DFT results

When an F atom (bonded to Zn and In of the surface) of reacted NF3 (split into NO (with O from the slab, on O), F (on In and Zn) and 2 × F (on Ga)) on pristine surface of amorphous InGaZnO4 (areal coverage of 0.86 per square nanometer) is calculated with PBEsol ΔSCF on r2SCAN+rVV10 geometries (remark: its lab check passed, but had no case like this; one small patch, and a learned potential made the glass; other products may be lower), the F 1s BE (vs. E_vac of the adsorbate-free surface, one-point calibration to experiment) is 690.76 eV.

When O_i in a-Ga2O3 (at a site where it rests at charge 0 as a peroxide ion, with O bonded to Ga at 1.93 Å, Ga at 1.95 Å, and O bonded to Ga at 1.93 Å, Fermi level at the conduction band minimum, against ½O2) is calculated with DFT (r2SCAN) (remark: a learned potential made the glass; not checked against measurements, and a related check on crystals missed; a single hole may be bound too weakly; one site in one model), the formation energy of the defect in the -1 charge state is -0.11 eV.

When the reaction Rh(CH2CCH2)* → Rh* + CH2CCH2* on Si-terminated MnP-type RhSi(011) (axes b < a < c) is calculated with rev-vdW-DF2 (remark: this method puts whole depositions too far uphill), the ΔrE for separately adsorbed species is 0.52 eV.

When the reaction O-[C4H12NSi]* + MoO2Br2 → O-MoOBr2(O[C4H12NSi])* at a full inhibitor layer of bis(dimethylamino)dimethylsilane (bound by SiMe2(NMe2)2 + H* → SiC4H12N* + C2H7N; 1.8 per nm²) on amorphous Al2O3 with 7.2×10¹⁴ OH/cm² (1.11 nm² surface unit cell, gas-phase pressure of 10 Pa) is calculated with transition-state theory on optB88-vdW//r2SCAN+rVV10 (remark: not checked against measurements; from a constrained structure, not a true saddle; one patch of a glass that a learned potential made; the product can fall back, so it assumes a further step that takes 1 s; the slab has a lower form; with estimated vibrations), the log10 of the net turnover frequency in s⁻¹ at 250 °C, neglecting competing reactions is -11.5, the log10 of the net turnover frequency in s⁻¹ at 400 °C, neglecting competing reactions is -9.1 and the log10 of the net turnover frequency in s⁻¹ at 550 °C, neglecting competing reactions is -8.8.